Computed values

Calculations on the Li–Ge complex (Li_Al–Ge_Al) in aluminum nitride (charge 0, spin 1/2, about Cs symmetry, nucleus: N with 4 Al at 1.89 to 1.91 Å, 2.88 Å from the atom with the most spin, mean of 2 alike) with DD-PBE0 on HSE06 geometries yield a ¹⁴N Fermi contact hyperfine constant of 3.48 MHz, a ¹⁴N dipolar HFCC A_dip (A∥ = A_iso + 2A_dip) of 2.52 MHz, an e²Qq/h (¹⁴N) of 0.20 MHz and a net unpaired spin inside the atomic Voronoi polyhedron of 0.043 electrons.

Calculations on the Be–Al complex (Be_B–Al_B) in hexagonal boron nitride (at the measured lattice, charge +1, spin 1, about C1 symmetry, nucleus: N with 1 B at 1.42 Å, 1 Be at 1.58 Å and 1 Al at 1.79 Å, with the most spin) with DFT-HSE06 yield a ¹⁴N Fermi contact hyperfine constant of 10.6 MHz, a ¹⁴N dipolar HFCC A_dip (A∥ = A_iso + 2A_dip) of 17.4 MHz, an e²Qq/h (¹⁴N) of 5.01 MHz, an asymmetry parameter η of 0.21, a net unpaired spin inside the atomic Voronoi polyhedron of 0.705 electrons and a N_s↑ − N_s↓ in the atom's PAW sphere of 0.017 electrons.

Calculations on Os on Ga's site in wurtzite GaN [P63mc] (charge +2, spin 1/2, about Cs symmetry, nucleus: N with 1 Os at 1.96 Å and 3 Ga at 2.01 to 2.03 Å, 1.96 Å from the atom with the most spin) with DD-PBE0 on HSE06 geometries yield a ¹⁴N Fermi contact hyperfine constant of 0.14 MHz, a ¹⁴N dipolar HFCC A_dip (A∥ = A_iso + 2A_dip) of 3.60 MHz, an e²Qq/h (¹⁴N) of 1.63 MHz and a net unpaired spin inside the atomic Voronoi polyhedron of 0.057 electrons.

With DFT-HSE06, we obtain for the B–Al complex (B_Si–Al_Si) in sinoite (disilicon dinitride oxide) (charge +1, spin 3/2, about C1 symmetry, nucleus: N with 1 B at 1.59 Å, 1 Si at 1.78 Å and 1 Al at 1.89 Å, with the most spin) a ¹⁴N Fermi contact hyperfine constant of 9.56 MHz, a ¹⁴N dipolar HFCC A_dip (A∥ = A_iso + 2A_dip) of 13.0 MHz, an e²Qq/h (¹⁴N) of 4.61 MHz, an asymmetry parameter η of 0.47, a net unpaired spin inside the atomic Voronoi polyhedron of 0.831 electrons and a N_s↑ − N_s↓ in the atom's PAW sphere of 0.021 electrons.

With PBEsol on HSE06 geometries, we obtain for N on O's site next to interstitial H in hexagonal La2O3 [P-3m1] (charge +1, spin 1/2, on the O site with 6 La at a mean 2.73 Å, about C1 symmetry, nucleus: N with 1 H at 1.03 Å and 6 La at 2.78 to 2.92 Å, part of the defect and with the most spin) (remark: this charge is never the stable one; another electronic state than HSE06's) a ¹⁴N Fermi contact hyperfine constant of 13.2 MHz, a ¹⁴N dipolar HFCC A_dip (A∥ = A_iso + 2A_dip) of -14.1 MHz, an e²Qq/h (¹⁴N) of 3.97 MHz and a net unpaired spin inside the atomic Voronoi polyhedron of 0.618 electrons.

Calculations on Hf on Si's site next to Si on N's site in β-Si3N4 [P63/m] (charge -2, spin 1/2, on the N site with 3 Si at a mean 1.74 Å, about C1 symmetry, nucleus: N with 3 Si at 1.70 to 1.83 Å, 2.73 Å from the atom with the most spin) with DFT-HSE06 yield a ¹⁴N Fermi contact hyperfine constant of 2.57 MHz, a ¹⁴N dipolar HFCC A_dip (A∥ = A_iso + 2A_dip) of 1.42 MHz, an e²Qq/h (¹⁴N) of -2.29 MHz, an asymmetry parameter η of 0.30, a net unpaired spin inside the atomic Voronoi polyhedron of 0.027 electrons and a N_s↑ − N_s↓ in the atom's PAW sphere of 0.001 electrons.

Calculations on the Ti–N complex (Ti_Mg–N_O) in magnesia (charge -1, spin 1, about C2 symmetry, nucleus: N with 5 Mg at 2.05 to 2.07 Å and 1 Ti at 2.08 Å, part of the defect, 2.08 Å from the atom with the most spin) with DFT-HSE06 yield a ¹⁴N Fermi contact hyperfine constant of -1.76 MHz, a ¹⁴N dipolar HFCC A_dip (A∥ = A_iso + 2A_dip) of 0.88 MHz, an e²Qq/h (¹⁴N) of 0.56 MHz, an asymmetry parameter η of 0.02, a net unpaired spin inside the atomic Voronoi polyhedron of 0.030 electrons and a N_s↑ − N_s↓ in the atom's PAW sphere of -0.001 electrons.